We ran r²SCAN on Na3Li3HgCl8 [R-3m, no. 166] and found that its electric field gradient (EFG) V_zz at lithium nuclei is -0.013 ×10²¹ V/m² and its asymmetry parameter of the electric field gradient at Li is 0.05. When Sc4Ir2Pt [R-3m, no. 166] is calculated with r²SCAN, the electric field gradient (EFG) V_zz at iridium nuclei is -1.94 ×10²¹ V/m², the asymmetry parameter of the electric field gradient at Ir is 0.00, the Ir quadrupolar coupling magnitude is 38.4 MHz, the highest nuclear quadrupole resonance frequency of iridium is 19.2 MHz, the electric field gradient (EFG) V_zz at platinum nuclei is -2.51 ×10²¹ V/m² and the asymmetry parameter of the electric field gradient at Pt is 0.00. When Pd5Pt [C2/m] is calculated with r²SCAN, the electric field gradient (EFG) V_zz at platinum nuclei is 1.00 ×10²¹ V/m² and the asymmetry parameter of the electric field gradient at Pt is 0.17. We ran r²SCAN on Y4Pd [I-42d] and found that its electric field gradient (EFG) V_zz at yttrium nuclei is -4.78 ×10²¹ V/m² and its asymmetry parameter of the electric field gradient at Y is 0.83.